First-principles data

## hexagonal Sc3GeN2 in No. 194, silver interstitial defect (Ag_i)
DFT-r2SCAN results
binding energy (BE) of one additional Ag atom: -1.78 eV
ΔV_rel(Ag_i): 16.2 Å^3
M_tot(host cell + one Ag atom) − M_tot(host cell): 0.00 μ_B

## tetragonal BiGa2P in No. 122, silver interstitial defect (Ag_i)
r2SCAN+rVV10 results
remark: sensitive to the k-mesh, may include the filling of a band
binding energy (BE) of one additional Ag atom: -2.11 eV

## monoclinic CdHg2Se3 in No. 9, silver interstitial defect (Ag_i)
r2SCAN+rVV10 results
binding energy (BE) of one additional Ag atom: -1.07 eV
ΔV_rel(Ag_i): 16.3 Å^3
M_tot(host cell + one Ag atom) − M_tot(host cell): 0.00 μ_B

## triclinic V2Ca2O7 in No. 2, silver interstitial defect (Ag_i)
DFT-r2SCAN results
binding energy (BE) of one additional Ag atom: -2.62 eV
ΔV_rel(Ag_i): 17.5 Å^3
M_tot(host cell + one Ag atom) − M_tot(host cell): 1 μ_B

## wurtzite CdTe in No. 186, silver interstitial defect (Ag_i)
r2SCAN+rVV10 results
remark: may include the filling of a band
binding energy (BE) of one additional Ag atom: -1.66 eV

## Mg3CdTe4 in P-4m2, interstitial Ag
r2SCAN+rVV10 results
remark: may include the filling of a band
binding energy (BE) of one additional Ag atom: -2.05 eV

## monoclinic CdHg2Te3 in No. 9, silver interstitial defect (Ag_i)
r2SCAN+rVV10 results
binding energy (BE) of one additional Ag atom: -1.29 eV
ΔV_rel(Ag_i): 18.2 Å^3
M_tot(host cell + one Ag atom) − M_tot(host cell): 0.00 μ_B

## tetragonal ZnCdTe2 in No. 115, silver interstitial defect (Ag_i)
r2SCAN+rVV10 results
binding energy (BE) of one additional Ag atom: -2.03 eV
ΔV_rel(Ag_i): 21.3 Å^3

## trigonal Cd5TeSe4 in No. 156, silver interstitial defect (Ag_i)
r2SCAN+rVV10 results
remark: may include the filling of a band
binding energy (BE) of one additional Ag atom: -1.50 eV